Simulation summary

We ran PET-OMat-S (machine-learned potential) on monoclinic CaMgAgAu (space group Cm, #8) and found that its highest Gamma-point phonon wavenumber of the calculated cell is 235.7 1/cm and its excess enthalpy over a mechanical mixture of R-3m CaMgAu2 and R-3m CaMgAg2 is -14.34 meV per atom.
We ran PET-MAD-S 1.6 (machine-learned potential) on trigonal K3HF2 (space group P-3m1, #164) (remark: without LO-TO splitting) and found that its ω_max(Γ) is 778 1/cm.
We ran HSE06 on wurtzite-derived zinc silicon nitride (ε_biax = -0.5% in the (001) plane) and found that its computed VBM–CBM gap is 4.98 eV.
We ran PBEsol on rhombohedral ordered Mg0.5Cd0.5O (space group R3m, #160) (at p = 4 GPa) and found that its min. optical phonon freq. at Γ (imag. as negative) is 74.43 1/cm.
When hexagonal Ta3Co2In3 (space group P-62m, #189) is calculated with MACE-MPA-0 (machine-learned potential), the incompressibility is 160 GPa.
We ran DD-r2SCANH on monoclinic MgB2SeS3 (space group Cm, #8) (ε_biax = +2.25% in the (100) plane) and found that its computed VBM–CBM gap is 3.37 eV.
When tetragonal NaCuC2 (space group P4/mmm, #123) is calculated with SG4, the incompressibility is 44 GPa.
We ran PBEsol on monoclinic Ga4AlAs3N2 (space group C2, #5) and found that its enthalpy of formation is -0.35 eV per atom.
When NaInSe2 (space group R3m) is calculated with LDA, the enthalpy of formation is -0.79 eV per atom.
When tetragonal Fr2MoOI5 (space group I4mm, #107) is calculated with MN15-L (remark: not the ground state), the magnetic moment per atom is 0.11 Bohr magnetons per atom.
When Hf2TiTe6 (space group P-3m1) (+2% biaxial strain in the (0001) plane, other dimensions held) is calculated with rVV10, the density of states N(E) averaged over approximately EF ± 0.2 eV is 0.393 states/eV per atom and the mean in-plane normal stress in the tension-positive convention is 1.788 GPa.
When ceria (CeO2) (space group Fm-3m) (+1.6% uniaxial strain along [110]) is calculated with PET-OMat-S (machine-learned potential), the strain energy is 1.604 meV per atom and the σ (uniaxial, tension positive) is 2.326 GPa.
When cubic Sr4As (space group Pm-3m, #221) is calculated with r2SCAN (remark: doubtful: the average over energy may be far from the value at the Fermi level itself, and can even change the other way), the density of states N(E) averaged over approximately EF ± 0.2 eV is 1.227 states/eV per atom.
We ran PBEsol on monoclinic ordered Cs0.5Rb0.5KAuSb (space group Pm, #6) (ε_biax = -1% in the (001) plane) and found that its volume is 35.6 Å³/atom.
We ran revPBE0 on orthorhombic Ga2AlNP2 (space group Imm2, #44) ((001)-plane biaxial strain: -3%, cell clamped out of plane) and found that its computed smallest valence-to-conduction band gap at the same k-point is 1.763 eV.
When trigonal Hf2SnS2Se4 (space group P3m1, #156) (ε_biax = -1.5% in the (0001) plane) is calculated with optB86b-vdW, the strain energy is 5.207 meV per atom and the mean in-plane normal stress in the tension-positive convention is -2.278 GPa.